the aqueous cleavage of the Ge-O bond of Ge(OH)F2-OSiH3 (a cluster model of SiGe's oxide) by HCl, 3 further explicit waters, etchant at 1 mol/L, its parts already together, an alternative to the lowest path found, associative path | r2SCAN-D4/SMD//B3LYP-D4 (remark: this method missed its lab check) | overall free-energy barrier ΔG‡ (25 °C, largest climb from the reactants or any earlier minimum): 51.5 kJ/mol